- FeB (Pnma), (310) surface plane: r²SCAN electron work function 4.98 eV
- ZrAgZn (P63/mmc), (11-20) surface plane: r²SCAN electron work function 4.51 eV
- Mo3CP (Cmcm), (130) surface plane: r²SCAN electron work function 4.32 eV
- Sc2Ta2W3Re2 (P-3m1), (10-10) surface plane: r2SCAN+rVV10 electron work function 3.64 eV
- Mn2AlC (P63/mmc), (10-12) surface: r²SCAN electron work function 4.29 eV
- BaAcCu4 (C2/m), (113) surface plane: r²SCAN electron work function 2.74 eV
- ThCo (I41/amd), (001) surface plane, treated as non-magnetic: r2SCAN+rVV10 electron work function 2.75 eV
- Ti2Os4SnGe (P4/mmm), (111) surface plane: r²SCAN electron work function 4.03 eV
- LaCu3As2 (P-3m1), (01-13) surface plane: r²SCAN electron work function 4.13 eV
- Sc2MnAl3 (R-3m), (01-12) surface plane: r²SCAN electron work function 3.84 eV
- Mo2GeB2 (P4/mbm), (210) surface plane: r²SCAN electron work function 4.62 eV
- Ac3Cu4Si4 (Immm), (001) surface plane: GGA-PBEsol electron work function 2.41 eV
- L12 TaCo3 (Pm-3m), (111) surface plane: r²SCAN electron work function 4.96 eV
- Ni4TlPb4Bi8 (P21), (100) surface plane, treated as non-magnetic: r²SCAN electron work function 3.72 eV
- η2-CuAl, (20-1) surface plane: RPBE electron work function 4.11 eV
- CaIr2SiAs (P4/nmm), (112) surface plane: r²SCAN electron work function 4.19 eV